Compound, System, Functional, Remark, Result
bond scission of adsorbed W(OH)Cl4 that gives WCl4* and OH* on Si-terminated WSi2(112) with the tetragonal crystal structure, -, harmonic transition-state theory on RPBE//rev-vdW-DF2, the surface itself rearranges; a reactant or product has no intact minimum, log10(kf/s⁻¹) at 200 °C 11.3; log10(kf/s⁻¹) at 300 °C 11.7; log10(kf/s⁻¹) at 400 °C 12.0
"bare Si0.5Ge0.5(100), with buckled dimers (p(2×2))", "Si atom (in C4H12NSi; bonded to 2 C and N, and to Ge of the surface) of reacted SiMe2(NMe2)2 (split into C4H12NSi (on Ge and Si) and C2H6N (on Si)), coverage 0.82 per nm²", r²SCAN ΔSCF on r²SCAN+rVV10 geometries, not checked against measurements; one random arrangement of the alloy; other products may be lower, Si 2p3/2 BE shift vs. Si bonded to 2 N and 2 C in Me2Si(NMe2)2(g) 0.13 eV; initial-state part of the Si 2p3/2 shift (relative to Si bonded to 2 N and 2 C in gaseous SiMe2(NMe2)2) 2.42 eV; final-state (screening) part of the Si 2p3/2 shift (relative to Si bonded to 2 N and 2 C in gaseous SiMe2(NMe2)2) -2.29 eV
adsorbed Cl atom on the bare (111) surface of nickel, adsorbate loading of 1.20 per nm², RPBE, the same calculation in r2SCAN+rVV10 missed its lab check, adsorption energy (negative if bound) -3.14 eV; adsorption energy relative to ½ Cl2 -1.84 eV
(101)-oriented alpha-cristobalite SiO2 with a surface concentration of 4.9 NH2/nm2, "reaction N-H* + ZrCl4 → N-ZrCl3* + HCl (first ligand exchange), simulation cell of area 1.63 nm²", r²SCAN+rVV10, "the surface is metastable, as it has a lower form", ΔZPE‡ relative to the adsorbed pre-reaction complex -0.15 eV; ZPE correction to the TS energy (relative to separated reactants) -0.13 eV; ZPE(adsorbed pre-reaction complex) − ZPE(separated reactants) 0.02 eV; zero-point energy correction to the reaction energy (separated reactants to separated products) -0.15 eV
heavily Sb-doped 4H-SiC (P6_3mc) with 2.08% substitution on the Si sublattice (1.0×10²¹ cm⁻³), "uncharged dopants in a regular array, each on a hexagonal site next to 4 carbon atoms, r2SCAN lattice as before doping, 3m symmetry at the dopant, SOC ignored", HSE06 on r²SCAN geometries, "this method missed its lab check; another form is close in energy, and other methods may prefer it", rigid-band conductivity effective mass of the pure host at the same free-electron density 0.421 m_0; bare plasma energy for the same number of electrons in the rigid bands of the undoped host 1.82 eV
amorphous InGaZnO4 of low density (4.75 g/cm³), "O atom (bonded to 2 In, 1 Ga and 1 Zn; 2.69 Å from the defect) at an O vacancy holding two H (charge +2; as one H on metal and a hydroxyl; the missing O was bonded to 2 In, 1 Ga and 1 Zn; nearest metals Ga at 1.9 Å, In at 2.2 Å, In at 2.6 Å, Zn at 2.6 Å and Zn at 3.5 Å)", DFT (r2SCAN), "not checked against measurements; a learned potential made the glass; without the cell's charged background, about 0.2 eV higher per unit of positive charge; with the core hole its sign may differ", O 1s BE shift (initial state only) vs. mean O BE of the defect-free film 0.64 eV; defect-induced initial-state shift in the O 1s binding energy of the same atom 0.15 eV
polar dissociation of an isolated RuOBr molecule to RuO⁺ and Br⁻ by electron impact, -, B2GP-PLYP-D3(BJ)//ωB97X-D3(BJ), not checked against measurements; a ground state's spin is unsure, 0 K thermochemical threshold energy 8.31 eV
a free-standing (100) film of 6 cation layers cut from monoclinic (P21/c) Hf0.5Zr0.5O2, "Hf and Zr in alternate planes, with 4 H2O taken up on each face per 27 Å² cell", r²SCAN+rVV10, not checked against measurements; some molecules are loosely bound and turn easily; sensitive to the arrangement of H, abs. face-to-face vacuum-level offset 0.09 eV; IP − IP_bare (each from the bulk valence band edge and averaged over both faces) -0.11 eV
gas-phase reaction Ba(OiPr)2 → Ba(OiPr) + OiPr, -, ωB97M-V//PBE0-D3(BJ), not checked against measurements, BDE at 298 K 397.1 kJ mol⁻¹; Gibbs free energy of reaction at 298 K and 1 bar 351 kJ mol⁻¹; Gibbs free energy of reaction at 500 K and 1 bar 315 kJ mol⁻¹; Gibbs free energy of reaction at 700 K and 1 bar 280 kJ mol⁻¹
a free-standing (-201) film of 6 cation layers cut from β (C2/m) Ga2O3, "indexed on a 12.2 × 3.0 × 5.8 Å cell, 2×1 cell, with 1 H2O taken up on each face per 45 Å² cell", LDA on r²SCAN+rVV10 geometries, not checked against measurements; sensitive to the arrangement of H, abs. face-to-face vacuum-level offset 0.01 eV
pristine Cu(111), "pentakis(dimethylamido)tantalum adsorbed on a full inhibitor layer of acetic acid (bound by AcOH → C2H3O2* + ½ H2; 6.7 per nm²), less one molecule per cell,, supercell area of 1.48 nm²", transition-state theory on optB88-vdW//r²SCAN+rVV10, not checked against measurements; with estimated vibrations, Arrhenius E_des for intact molecular desorption at 250 °C 0.93 eV; common logarithm of k_des in s⁻¹ for the molecularly adsorbed species leaving intact at 150 °C 8.5; common logarithm of k_des in s⁻¹ for the molecularly adsorbed species leaving intact at 250 °C 10.7; common logarithm of k_des in s⁻¹ for the molecularly adsorbed species leaving intact at 350 °C 12.1
gas-phase dissociative electron attachment e⁻ + TiCl2(NMe2)2 → TiCl(NMe2)2 + Cl⁻, -, ωB97M-V//ωB97X-D3(BJ), not checked against measurements, 0 K thermochemical threshold energy 0.79 eV